Simulation summary

N vacancy close to the Si3N4/GaN interface for the two polar orientations of GaN, Si3N4/GaN interface #2 (N-polar, (000-1)), 1.4 Å on the amorphous Si3N4 side by TASK (remark: one site in one model; shallow levels aren't counted) => q(EF = E_VBM), GaN 1 e, q(EF = E_CBM), GaN -1 e
N vacancy close to the GaN(0001)/Al2SiO5 interface, 6.1 Å into GaN from interface 2, N-face GaN (000-1) / Al2SiO5, 4-fold Ga coordination by r2SCAN (remark: one site in one model; shallow levels aren't counted) => q(EF = E_VBM), GaN 3 e, q(EF = E_CBM), GaN 1 e